Simulation summary

When the (110) facet of WMn2Ga in No. 123 (t_film = 6.3 Å) is calculated with HSE (remark: doubtful), the vacuum work function is 4.74 eV. When the (10-10) facet of Ti2CuAl3 in No. 194 (t_film = 13.3 Å) is calculated with DFT-LDA (remark: doubtful), the vacuum work function is 4.21 eV. We ran r²SCAN on the (11-20) facet of AuAg4In in No. 156 (t_film = 8.9 Å) and found that its vacuum work function is 4.17 eV. When the (010) facet of La2NiGaSi2 in No. 44 (t_film = 6.3 Å) is calculated with r²SCAN, the vacuum work function is 3.34 eV. We ran vdW-DF3-opt2 on a sheet of TaMoS4 in Pmma (3 layers) and found that its vacuum work function is 6.23 eV. When the (101) surface of Y5Ru4Ni in P4/mmm (13.2 Å film) is calculated with HSE, the vacuum work function is 3.13 eV. When a (001)-oriented slab of RaCrS2 (around 9 Å in thickness, indices relative to the ordered structure's axes) is calculated with DFT-LDA, the vacuum work function is 3.10 eV. We ran HSE on a (110)-oriented slab of TaNbWMo (~9 Å thick, outermost Mo replaced by Ru) and found that its vacuum work function is 4.49 eV. We ran r²SCAN on the (10-10) surface of Ti2Ni3Cu3 in R32 (5.9 Å film) and found that its vacuum work function is 4.35 eV. We ran HSE on the (001) surface of MgZr3 in Pmmn (11.0 Å film) and found that its vacuum work function is 3.54 eV. We ran EV93 on the (10-10) facet of TaWCo4 in No. 164 (t_film = 8.1 Å) and found that its vacuum work function is 3.83 eV. When the (100) facet of Ti4N3 in No. 139 (t_film = 10.4 Å) is calculated with r2SCAN+D3(BJ), the vacuum work function is 2.98 eV. We ran vdW-DF2 on the (0001) surface of ScFe6Ge4 in R-3m (19.6 Å film) (remark: not the ground state) and found that its vacuum work function is 5.13 eV. When the (11-20) facet of RuRh2Co in No. 166 (t_film = 7.9 Å) is calculated with r²SCAN (remark: doubtful), the vacuum work function is 4.29 eV. When As(Se) in a sheet of CoSe (1 of 18 replaced) is calculated with GGA-PBEsol, the vacuum work function is 4.43 eV. We ran r²SCAN on the (001) facet of YIrSn in No. 62 (t_film = 11.9 Å) and found that its vacuum work function is 3.35 eV. We ran GGA-PBEsol on the (11-20) facet of Ag2Cu4Al in No. 160 (t_film = 4.1 Å) and found that its vacuum work function is 4.52 eV. We ran DFT-LDA on the (001) surface of Mg2Si in Pnma (4.0 Å film) and found that its vacuum work function is 3.07 eV. We ran MS0 on the (11-20) facet of BaNiCu2 in No. 160 (t_film = 6.3 Å) and found that its vacuum work function is 2.93 eV. When the (110) facet of CaMgLaAg in No. 99 (t_film = 10.6 Å) is calculated with HSE, the vacuum work function is 3.01 eV. We ran r²SCAN on the (010) facet of Sc6IrAg5 in No. 65 (t_film = 7.1 Å) and found that its vacuum work function is 3.69 eV. We ran rev-vdW-DF2 on the (110) surface of ZrTaRu in I4mm (11.3 Å film) and found that its vacuum work function is 4.25 eV. When the (11-20) facet of SrPdSb in No. 187 (t_film = 4.5 Å) is calculated with GGA-PBEsol, the vacuum work function is 4.05 eV. When the (11-20) surface of BaPdP in P63/mmc (6.2 Å film) is calculated with HSE, the vacuum work function is 2.75 eV. When a (110)-oriented slab of Sr2PdAg (thickness: approx. 13 Å) is calculated with r²SCAN, the vacuum work function is 2.47 eV. When the (001) facet of Ti3B3N in No. 63 (t_film = 7.5 Å) is calculated with r2SCAN+D3(BJ)-ATM, the vacuum work function is 3.85 eV. When a two-dimensional (2D) nanosheet of TaBSe in No. 166 (layer count 2) is calculated with rVV10 (remark: doubtful), the vacuum work function is 4.83 eV. We ran r²SCAN on the (100) facet of Y2ScIn2 in No. 127 (t_film = 7.8 Å) and found that its vacuum work function is 3.40 eV. We ran PBEsol+SOC on the (010) facet of MnIr5 in No. 65 (t_film = 11.4 Å) and found that its vacuum work function is 5.42 eV. We ran r²SCAN on the (100) facet of Au3Ag in No. 139 (t_film = 8.1 Å) and found that its vacuum work function is 4.79 eV. We ran DFT-LDA on the (110) surface of NiB in I41/amd (4.1 Å film) and found that its vacuum work function is 5.54 eV. When the (11-20) surface of Nb4AlSiC2 in P-6m2 (7.8 Å film) is calculated with MS1, the vacuum work function is 3.68 eV.